Calculated properties

- Pd4S [P-421c]: PET-MAD-S 1.6 (machine-learned potential) volume 15.0 Å³ per atom